DFT results

Formula  System  Method  Remark  Quadrupole coupling C_Q of ¹⁷O [MHz]
amorphous oxide of In and Zn in the atomic ratio 2:1  O atom (bonded to 2 In and 2 Zn; 3.24 Å from the defect) at an O vacancy (charge +2; the missing O was bonded to 3 In; nearest metals In at 2.3 Å, In at 2.7 Å, In at 2.8 Å, Zn at 2.9 Å and Zn at 3.0 Å)  LAK on r²SCAN geometries  such values missed their lab check; a learned potential made the glass; includes a lasting rearrangement of the glass  0.98